(101)-oriented alpha-cristobalite SiO2 with 4.9 Q3 Si-OH surface sites per nm², band of the bend of OH bonded to Si (mixed with the Si-O stretch of OH bonded to Si; motion of the slab's own bonds; the 3rd highest in wavenumber of 3 such; 2 modes per cell) at the reacting site before the step Hf-O-H* + ZrCl4 → Hf-O-ZrCl3* + HCl (earlier: HfCl4 binds at O-H and loses Cl as HCl, then H2O replaces the grafted group's Cl with OH, releasing HCl (three times)), cell area 1.6 nm²
functional: rev-vdW-DF2
remark: not checked against measurements
infrared intensity (per cell, field normal to the surface): 0.4 km/mol

β-Si3N4(0001) with 6.0 NH2 and 6.0 NH per nm², band of the scissor of NH2 bonded to Si (6 modes per cell) at the reacting site before the step N-H* + HfBr4 → N-HfBr3* + HBr, 1.5 nm² cell
functional: r2SCAN+rVV10
remark: not checked against measurements
infrared intensity (per cell, field normal to the surface): 190 km/mol

hydroxylated α-Al2O3(0001) (15.3 bridging OH/nm²), band of the O-H stretch of weakly hydrogen-bonded OH bonded to two Al (2 modes per cell) at the reacting site before the step O-H* + O-HfCl3* → (O)2HfCl2* + HCl (earlier: HfCl4 binds at O-H and loses Cl as HCl), cell area 1.4 nm²
functional: r2SCAN+rVV10
remark: not checked against measurements
infrared intensity (per cell, field normal to the surface): 170 km/mol

AlN(10-10) (bare), band of the C-H stretch of CH3 bonded to N (the 6th highest in wavenumber of 6 such; one mode per cell) at the reacting site after the step Hf(NMe2)4 → Hf(NMe2)3* + NMe2*, cell area 0.9 nm²
functional: DFT (PBEsol)
remark: not checked against measurements; the product may have lower forms; rough, from few k-points
infrared intensity (per cell, summed over both in-plane directions): 1100 km/mol